{"formula": "ScSi2", "sg": "Cmcm, no. 63", "xc": "r2SCAN", "states at the Fermi level per eV per atom of its element (Sc 3d)": 0.49, "states at the Fermi level per eV per atom of its element (Si 3p)": 0.23}